First-principles data

the reaction Ru(acac)3* + H* → Ru(acac)2* + Hacac* on Ru(10-15) (Hacac: acetylacetone (enol), acac: acetylacetonate) was studied in harmonic transition-state theory on rev-vdW-DF2 (remark: this method missed its lab check on barriers; a lower path, on which other bonds change too, may exist; the barrier may be far too high, as the path may not begin at the reactant's lowest pose; only an estimate, as no saddle converged), where its log10 of the site-normalized forward rate constant in s⁻¹ at unit coverages, 200 °C equals -5.9, its log10 of the site-normalized forward rate constant in s⁻¹ at unit coverages, 300 °C equals -2.6, its log10 of the site-normalized forward rate constant in s⁻¹ at unit coverages, 400 °C equals -0.3 and its log10 of the backward rate constant in site⁻¹ s⁻¹ at 300 °C and unit coverages equals -11.6.
the elementary step SiOH* + * → OH* + Si* on Mo(321) was studied in harmonic transition-state theory on optB88-vdW//rev-vdW-DF2 (remark: the same calculation in rev-vdW-DF2 missed its lab check on barriers), where its log10 k_fwd (s⁻¹) at 200 °C equals 11.7, its log10 k_fwd (s⁻¹) at 300 °C equals 11.9, its log10 k_fwd (s⁻¹) at 400 °C equals 12.0 and its log10 of the backward rate constant in site⁻¹ s⁻¹ at 300 °C and unit coverages equals 3.2.